| formula | space group | system | method | avg. distance from Ga to its 8 NNs [Å] |
|---|---|---|---|---|
| Ti2Fe4AlGa | Pmma | 2 + 2 superlattice | PBEsol | 2.483 |